crystal, space group, system, method, remark, ²⁷Al isotropic hyperfine coupling constant [MHz], b(²⁷Al) = (A_∥ − A_iso)/2 [MHz]
α-Al2O3, R-3c, "Ga_Al-C_O associate, charge -1, spin 1/2, about C1 symmetry, nucleus: Al with 5 O at 1.85 to 2.10 Å and 1 C at 1.98 Å, 1.98 Å from the atom with the most spin", PBEsol on HSE06 geometries, the isotropic part lacks core polarization, 43.7, 5.45
zircon (ZrSiO4), -, "Al_Si-Al_Si associate, charge -1, spin 1/2, about Cs symmetry, nucleus: Al with 4 O at 1.70 to 1.81 Å, part of the defect, 1.81 Å from the atom with the most spin", PBEsol on HSE06 geometries, this charge is never the stable one; the isotropic part lacks core polarization, -17.1, 0.75
wurtzite AlN, P63mc, "Ta on Al's site, charge -1, spin 3/2, about Cs symmetry, nucleus: Al with 4 N at 1.85 to 1.92 Å, 2.93 Å from the atom with the most spin, mean of 2 alike", DFT-HSE06, sensitive to the k-mesh; the isotropic part lacks core polarization, 7.39, -0.35
α-quartz SiO2, -, "Sn_Si-Al_Si associate, charge +1, spin 1, about C1 symmetry, nucleus: Al with 4 O at 1.67 to 1.81 Å, part of the defect, 1.81 Å from the atom with the most spin", PBEsol on HSE06 geometries, "HSE06, which gave the structure, may spread the hole too far; the isotropic part lacks core polarization", -19.5, -0.19
m-ZrO2, -, "Ta_Zr-Al_Zr associate, charge -1, spin 1/2, about C1 symmetry, nucleus: Al with 6 O at 1.86 to 2.12 Å, part of the defect, 3.77 Å from the atom with the most spin", PBEsol on HSE06 geometries, the isotropic part lacks core polarization, 2.10, 0.35